DFT results

rutile (TiO₂), Pd substituting for Ti (Pd_Ti), net spin moment: 0 μB for charge 0, 1 μB for charge -1 by r²SCAN (remark: depends on the cell's size; such energies were too low in their lab check) -> classical (Franck-Condon) emission energy for radiative electron capture at charge 0 0.25 eV, vertical photoionization energy for electron emission from charge state -1 1.71 eV